densified glassy SiO₂, one triplet O2 molecule by rev-vdW-DF2 on r2SCAN+rVV10 geometries (remark: not checked against measurements; the glass is a bond-switching model; the search can miss sites where the gas takes an electron or reacts; in some cells a lower path may be missing) => barrier to permeation (highest point of the easiest path through the glass, relative to the free gas, median over 5 cells) 1.64 eV, barrier to diffusion (highest point of the easiest path through the glass, relative to the lowest site, median over 5 cells) 1.74 eV